At the DFT-r2SCAN level, trigonal ordered Si₀.₅Ge₀.₂₅Sn₀.₂₅ [P3m1] (+0.75% uniaxial strain along [11-20]) shows an E_strain of 0.466 meV atom⁻¹ and a uniaxial normal stress (compression negative) of 0.891 GPa.

At the MACE-MPA-0 (machine-learned potential) level, orthorhombic ordered Ta₀.₅Nb₀.₅P [Imm2] (+0.5% uniaxial strain along [100]) shows an E_strain of 0.367 meV atom⁻¹ and a uniaxial normal stress (compression negative) of 1.508 GPa.

According to PET-OMAD-S (machine-learned potential), rhombohedral Ti₄MoN₅ [R3̄m] (+1.5% uniaxial strain along [0001]) has an E_strain of 1.544 meV atom⁻¹ and a uniaxial normal stress (compression negative) of 3.541 GPa.

At the rVV10 level, triclinic PdPtSe₄O₁₀ [P1̄] (+0.8% uniaxial strain along [001]) shows an E_strain of 0.076 meV atom⁻¹ and a uniaxial normal stress (compression negative) of 0.228 GPa.

At the MACE-MPA-0 (machine-learned potential) level, rhombohedral BiRuFe₂O₆ [R3] (+1% biaxial strain in the (0001) plane) shows an E_strain of 1.270 meV atom⁻¹ and a mean in-plane stress (negative in compression) of 1.666 GPa.

According to DFT-PBEsol, GeSi5N8 [R-3m] (-3% biaxial strain in the (0001) plane, other dimensions held) has an E_strain of 41.55 meV atom⁻¹ and a mean in-plane stress (negative in compression) of -27.31 GPa.

According to PET-OMAD-S (machine-learned potential), trigonal ordered In₀.₅Al₀.₅N [P3m1] (-3% biaxial strain in the (0001) plane) has an E_strain of 22.99 meV atom⁻¹ and a mean in-plane stress (negative in compression) of -9.963 GPa.

At the PET-OMat-S (machine-learned potential) level, tetragonal YBiSbO₄Br [I4/mmm] (-0.75% biaxial strain in the (001) plane) shows an E_strain of 1.378 meV atom⁻¹ and a mean in-plane stress (negative in compression) of -1.718 GPa.

At the PET-MAD-S 1.6 (machine-learned potential) level, hexagonal Li₉Ge₄ [P6₃/mmc] (-1.2% uniaxial strain along [0001]) shows an E_strain of 0.824 meV atom⁻¹ and a uniaxial normal stress (compression negative) of -1.427 GPa.

At the SCAN level, orthorhombic LaCoAl₄ [Pmma] (-2.4% uniaxial strain along [001]) (remark: doubtful: it includes the strain energy of another functional's geometry) shows an E_strain of 8.020 meV atom⁻¹.

At the SevenNet-0 (machine-learned potential) level, orthorhombic BC₂P [P222₁] (-3.6% uniaxial strain along [100]) (remark: doubtful: it relaxed to a cell whose proportions differ from the given one's by over 8%) shows an E_strain of 8.506 meV atom⁻¹ and a uniaxial normal stress (compression negative) of -9.026 GPa.

At the SevenNet-0 (machine-learned potential) level, tetragonal Sr₂HfRuO₆ [I4/m] (-2% biaxial strain in the (100) plane) shows an E_strain of 8.957 meV atom⁻¹ and a mean in-plane stress (negative in compression) of -5.559 GPa.

According to SevenNet-l3i5+D3(BJ) (machine-learned potential), trigonal ordered In₀.₂₅Ga₀.₇₅Te [P3m1] (+1.5% uniaxial strain along [1-100]) has an E_strain of 0.943 meV atom⁻¹ and a uniaxial normal stress (compression negative) of 0.657 GPa.

At the Stillinger-Weber (force field) level, monoclinic Cd₂Hg₂S₂TeSe [Pm] (+2.4% uniaxial strain along [001], other dimensions held) shows an E_strain of 4.535 meV atom⁻¹ and a uniaxial normal stress (compression negative) of 2.158 GPa.

At the DFT-PBEsol level, orthorhombic ordered Ta₁.₅Nb₀.₅O₅ [Amm2] (+1.6% biaxial strain in the (001) plane) shows an E_strain of 4.136 meV atom⁻¹ and a mean in-plane stress (negative in compression) of 2.605 GPa.

At the GFN1-xTB (tight binding) level, trigonal ordered Sn₀.₈₇₅Si₀.₁₂₅ [P3m1] (+1.5% biaxial strain in the (10-10) plane) shows an E_strain of 3.900 meV atom⁻¹ and a mean in-plane stress (negative in compression) of 1.331 GPa.